formula  symmetry  system  functional  theoretical band gap [eV]
(112̄0)-oriented LiSrP surface  P6₃/mmc, #194  4.3-Å-thick slab  DFT-HSE06  1.03
(101̄0)-oriented UHg₂ surface  P6/mmm, #191  8.8-Å-thick slab  HSEsol  0.00
(001)-oriented Sn₄S₅ surface  I4/m, #87  8.3-Å-thick slab  DFT-HSE06  0.00
(112̄0)-oriented Mn₃Fe₂Co₂ surface  R3m, #160  4.8-Å-thick slab  DFT-HSE06  0.00